Simulation summary

With r2SCAN meta-GGA, we obtain for an N vacancy near the interface of SiO2 on the polar faces of GaN (3.9 Å into the GaN from interface 1, the Ga face, (0001), of GaN against SiO2, at a site bonded to 4 Ga) (remark: one site in one model; shallow levels aren't counted) a preferred charge state in the p-type limit (Fermi level at the GaN VBM) of 1 e and a stable charge state at the CBM of GaN of 0.00 e.